DFT results

PBEsol at r²SCAN's lattice run on Si-I, Feᵢ–Hᵢ complex, charge +2, Cs symmetry, local vibrational mode: the only one found about its light atoms, an asymmetric Si-H-Si stretch (remark: further local modes may be missing; rough, as the stretch pulls hard on its neighbours) finished: vibrational wavenumber in the harmonic approximation using a cell with 64 sites and a single k point = 1936 cm⁻¹
r²SCAN ΔSCF on r²SCAN+rVV10 geometries run on clean Mo(110), C atom (in CH3; bonded to 3 H, and to 3 Mo of the surface; one of 3 alike) of the adsorbed product of the step AlMe* → Al* + Me* (earlier: AlMe3 monomer dissociates at its bond to Me, then the fragment gives Me to the face), coverage = 0.89/nm2 (remark: its lab check passed, but had no case like this; the product may have lower forms) finished: Fermi-referenced C 1s XPS binding energy calibrated to a single measured peak = 284.25 eV
harmonic transition-state theory on RPBE//rev-vdW-DF2 run on CH₃OH(ads) → CH₃O(ads) + H(ads) on Si-terminated RhSi(011) (MnP type, axes b < a < c) finished: log10 of the rate constant of the forward reaction in s⁻¹ at 200 °C = 10.4, log10 of the rate constant of the forward reaction in s⁻¹ at 300 °C = 10.8, log10 of the rate constant of the forward reaction in s⁻¹ at 400 °C = 11.0, common logarithm of the rate constant of the back reaction in s⁻¹ per site, at 300 °C and unit coverages = 2.7, log10 of the reactive sticking coefficient at 300 °C = -3.2
transition-state theory on r²SCAN-D4//PBE0-D3(BJ) run on the gas-phase reaction Lu(NEtMe)3 → LuH(NEtMe)2 + MeN=CHMe (remark: not checked against measurements; the saddle lies below the separated products) finished: log10 of the first-order rate coefficient at the high-pressure limit, in s⁻¹, at 200 °C = 0.0, log10 of the first-order rate coefficient at the high-pressure limit, in s⁻¹, at 300 °C = 3.6, log10 of the first-order rate coefficient at the high-pressure limit, in s⁻¹, at 400 °C = 6.2
r²SCAN-D4//PBE0-D3(BJ) run on gas-phase reaction Al(N(CH3)2)(C2H5)2 → Al(C2H5)2 + N(CH3)2 (remark: not checked against measurements) finished: ΔH_rxn at 298 K = 364.4 kJ/mol
LAK on r²SCAN geometries run on amorphous ternary oxide containing indium and gallium in a mole ratio of 1 to 2, O atom (bonded to 3 Ga; 3.03 Å from the defect) at an O vacancy (charge 0; the missing O was bonded to 1 In and 2 Ga; nearest metals Ga at 1.6 Å, Ga at 1.7 Å, In at 2.2 Å, In at 3.3 Å and Ga at 3.5 Å) (remark: such values missed their lab check; a learned potential made the glass) finished: ¹⁷O quadrupolar coupling constant C_Q = 5.62 MHz
harmonic transition-state theory on optB88-vdW//rev-vdW-DF2 run on Ti(CH₃C(CH₂)CH₃)F₃(ad) → TiF₃(ad) + CH₃C(CH₂)CH₃(ad) on Al₃Ti(110) (Al-terminated) (remark: the same calculation in rev-vdW-DF2 missed its lab check on barriers; no saddle was found on the path) finished: log10 of the rate constant of the forward reaction in s⁻¹ at 200 °C = 8.9, log10 of the rate constant of the forward reaction in s⁻¹ at 300 °C = 10.3, log10 of the rate constant of the forward reaction in s⁻¹ at 400 °C = 11.3, common logarithm of the rate constant of the back reaction in s⁻¹ per site, at 300 °C and unit coverages = 12.0
RPBE//rev-vdW-DF2 run on decomposition of surface-bound N₂ to 2 surface-bound nitrogen atoms on the Rh(211) facet finished: activation barrier relative to the adsorbed reactant = 1.70 eV, ETS − E(gas-phase reactant) = 1.23 eV
PBEsol ΔSCF on r²SCAN+rVV10 geometries run on clean W(110), O atom (bonded to C, and to 2 W of the surface) of intact adsorbed acetic acid, coverage = 0.88/nm2 (remark: not checked against measurements; at best metastable, as a reacted form is lower) finished: O 1s binding energy plus the adsorbate-free surface's work function minus the 1s binding energy of O bonded to C in gaseous AcOH = -1.55 eV
r²SCAN run on zinc-blende GaP (F-43m), vacancy of P next to interstitial H, in its lowest form at each charge (remark: not checked against measurements) finished: (0/-1) charge transition level above the VBM = 1.32 eV, rate of change with pressure of ET − EV for the (0/-1) level = 3 meV/GPa, pressure dependence of the (0/-1) level depth below EC, d(EC − ET)/dP = -22 meV/GPa
r²SCAN run on Sc-doped antipolar orthorhombic Pbca ZrO₂ with 12.5% Sc on the cation sites and 3.12% charge-compensating O vacancies on the O sites, σ = 0, single SQS configuration, Zr₂₈Sc₄O₆₂ (remark: not checked against measurements; the polar phase is strongly distorted) finished: relative energy (polar Pca2_1 phase = 0) = 0.8 meV per formula unit
rev-vdW-DF2 with HSE06 band edges run on wurtzite GaN (P63mc), interstitial As, with the pure elements as reservoirs (remark: a lower state may be missing; not checked against measurements) finished: energy of defect formation with the Fermi level at the gap centre = 7.72 eV, most stable charge state with the Fermi level at midgap = 1 e
harmonic transition-state theory on RPBE//rev-vdW-DF2 run on reaction Ru(Me-amd)2(CO)* → Ru(Me-amd)2* + CO* on Ru(10-15), Me-amd: N,N'-dimethylacetamidinate (remark: an earlier saddle may be higher) finished: log10 of the rate constant of the forward reaction in s⁻¹ at 200 °C = 13.0, log10 of the rate constant of the forward reaction in s⁻¹ at 300 °C = 13.1, log10 of the rate constant of the forward reaction in s⁻¹ at 400 °C = 13.1, common logarithm of the rate constant of the back reaction in s⁻¹ per site, at 300 °C and unit coverages = 11.7
RPBE + transition-state theory with r²SCAN vibrations run on NbSi₂ (P6₂22), Siᵢ defect (remark: the same calculation in r2SCAN missed its lab check on diffusion in compounds) finished: base-10 logarithm of the c-axis defect diffusivity in cm²/s at 300 °C = -5.8
scalar-relativistic r²SCAN run on two-atom system of uncharged Sc and Kr in free space, sign convention: + for a positive Kr end, state: lowest found finished: dipole moment function μ(R) at R = 1.2 Å = 0.27 D, dipole moment function μ(R) at R = 1.3 Å = -0.50 D, dipole moment function μ(R) at R = 1.4 Å = -0.46 D, dipole moment function μ(R) at R = 1.5 Å = -0.17 D, dipole moment function μ(R) at R = 1.6 Å = 0.27 D, dipole moment function μ(R) at R = 1.8 Å = 1.41 D
ωB97X-D3(BJ) run on gas-phase oxidative addition Mo(CH2CHCH2)Cp(CO) + NH3 → MoH(CH2CHCH2)(NH2)Cp(CO) finished: first reactant's Hirshfeld charge on molybdenum = 0.43 e, length of the reacting N–H bond in the second reactant = 1.01 Å, Mayer bond index for the N-H bond that reacts in the second reactant = 1.00, N Hirshfeld charge (reactant 2) = -0.33 e